DFT results

PBE run on Ag3IBr2 (P-3m1) finished: directional harmonic mean hole mass ⟨1/mh*⟩⁻¹ = 0.518 m_0, Voigt–Reuss–Hill shear modulus = 9.00 GPa, polycrystalline Young's modulus (Hill) = 24.98 GPa, elastic constant C11 = 49.62 GPa, elastic constant C12 = 31.56 GPa
LDA run on B2NP (No. 187) finished: directional harmonic mean hole mass ⟨1/mh*⟩⁻¹ = 0.080 m_0
rev-vdW-DF2 run on GaAl5P3As3 (P3m1) finished: directional harmonic mean hole mass ⟨1/mh*⟩⁻¹ = 0.261 m_0
PBEsol run on ordered Sc0.5Ga0.5N (No. 156) finished: directional harmonic mean hole mass ⟨1/mh*⟩⁻¹ = 0.696 m_0
PW91 run on LiAlHf2O6 (No. 25) (remark: doubtful) finished: directional harmonic mean hole mass ⟨1/mh*⟩⁻¹ = 1.899 m_0
TASK run on ordered GeS0.5Se0.5 (No. 11) finished: directional harmonic mean hole mass ⟨1/mh*⟩⁻¹ = 0.589 m_0
PBEsol run on HfZrSi2S8 (I-4m2) finished: directional harmonic mean hole mass ⟨1/mh*⟩⁻¹ = 0.964 m_0, Voigt–Reuss–Hill shear modulus = 43.81 GPa, polycrystalline Young's modulus (Hill) = 113.3 GPa, elastic constant C11 = 154.5 GPa, elastic constant C12 = 31.20 GPa
vdW-DF-cx run on Hf5SiN8 (No. 166) (remark: doubtful) finished: directional harmonic mean hole mass ⟨1/mh*⟩⁻¹ = 0.611 m_0
r2SCAN run on natrite (Na2CO3), +1.5% biaxial strain in the (001) plane (remark: doubtful) finished: directional harmonic mean hole mass ⟨1/mh*⟩⁻¹ = 3.318 m_0
PBE run on Pb2SnZr3O9 (No. 123) (remark: doubtful) finished: directional harmonic mean hole mass ⟨1/mh*⟩⁻¹ = 0.488 m_0
revPBE run on In2GaAlN4 (No. 8) finished: directional harmonic mean hole mass ⟨1/mh*⟩⁻¹ = 0.272 m_0
PBEsol+U run on HfSn3O8 (No. 21), on the lattice of HfTi3O8 finished: directional harmonic mean hole mass ⟨1/mh*⟩⁻¹ = 2.138 m_0
PBE+SOC run on Hf2ZrTiO8 (C222) (remark: doubtful) finished: directional harmonic mean hole mass ⟨1/mh*⟩⁻¹ = 3.066 m_0
PBEsol run on BaSrHf2O6 (No. 225) (remark: doubtful) finished: directional harmonic mean hole mass ⟨1/mh*⟩⁻¹ = 1.176 m_0
PBEsol run on smithsonite (ZnCO3) (R-3c), at 15 GPa finished: directional harmonic mean hole mass ⟨1/mh*⟩⁻¹ = 1.579 m_0
PBEsol+D3(BJ) run on Mg4SnZnO6 (No. 10), at 2 GPa finished: directional harmonic mean hole mass ⟨1/mh*⟩⁻¹ = 1.681 m_0